DFT results

Ni at the Σ13 (510)[001] STGB in bcc Mo, replacing Mo at the most compressed boundary site, coverage of one solute atom per 0.76 nm²
functional: r2SCAN
remark: this method missed its lab check
segregation energy relative to a substitutional site in bulk Mo (negative = favorable segregation): -0.57 eV